At the SOGGA level, Pd$_7$Sn [Fm$\bar{3}$m, no. 225] (remark: without LO-TO splitting) shows a highest zone-center phonon of 233 cm-1. According to DFT (PBEsol), PdIn$_4$Sb [C2/m, no. 12] has a formation energy of -0.06 eV/atom. At the optB88-vdW level, YPt$_2$NiB [P4/mmm, no. 123] shows a lowest optical phonon at the zone centre (negative if imaginary) of -91.84 cm⁻¹. According to DFT (r2SCAN), Sn$_2$Hg$_4$Se$_5$Te [P3m1, no. 156] has a theoretical band gap of 0.00 eV. At the DFT (PBEsol) level, Bi$_2$ZrO$_5$ [Cmc2$_1$, no. 36] shows a volume of 16.2 Å³/atom. According to r2SCAN+SOC, Sr$_2$PtZn [Amm2, no. 38] has a formation energy of -0.61 eV/atom. At the GW (G0W0 from PBE) level, CsHO [Cmc2$_1$, no. 36] shows a theoretical smallest direct gap of 5.936 eV. According to DFT (LDA), BaPt$_4$In [F$\bar{4}$3m, no. 216] has a volume of 18.8 Å³/atom. According to DFT (PBEsol), Sr$_2$BiTaO$_6$ [R$\bar{3}$, no. 148] has a mean electronic relative permittivity of 5.508, a long-wavelength refractive index (mean over directions) of 2.347 and a birefringence (extraordinary less ordinary index) of -0.041. At the MACE-MPA-0 (machine-learned potential) level, BaPbNb2N2O4 [I4mm] (remark: doubtful: it relaxed to a cell whose proportions differ from the given one's by over 8%) shows a formation energy of -1.89 eV/atom. According to DFT (r2SCAN), NbGa$_3$ [I4/mmm, no. 139] (under uniaxial strain of -0.8% in the [001] direction) (remark: without LO-TO splitting) has a highest zone-center phonon of 248 cm-1. At the DFT (PBEsol) level, Ti2W3C2N3 [P3m1] (remark: without LO-TO splitting) shows a highest zone-center phonon of 741 cm-1.